First-principles data

According to PBEsol, hexagonal La3NiAl5 (P-62m) has a lowest optical-branch frequency at the BZ center (negative for an imaginary mode) of 89.03 1/cm, a ρ_ph(300 K) in the ab plane of 108.4 micro-ohm cm, a c-axis resistivity due to electron-phonon scattering at 300 K of 86.64 micro-ohm cm, a total EPC strength λ of 0.559 and a mean free path of electrons at 300 K of 2.426 nm.
At the PET-OMAD-S (machine-learned potential) level, Hf5BN4 (I4/m) (at 3 GPa) shows a lowest optical-branch frequency at the BZ center (negative for an imaginary mode) of 131.9 1/cm.
According to PBEsol, tetragonal AgCd2AlSe4 (I-42m) has a lowest optical-branch frequency at the BZ center (negative for an imaginary mode) of 32.95 1/cm.
According to HSE03, tetragonal ZrTiNi (P4/nmm) (in the unit cell of ZrTiPd) has a lowest optical-branch frequency at the BZ center (negative for an imaginary mode) of 45.75 1/cm.